DFT results

W2NbMoGe2Si6 (space group Pm, No. 6) by DFT-PBEsol => average bond length from Mo to its 10 closest atoms 2.651 Å, average bond length from Nb to its 10 closest atoms 2.663 Å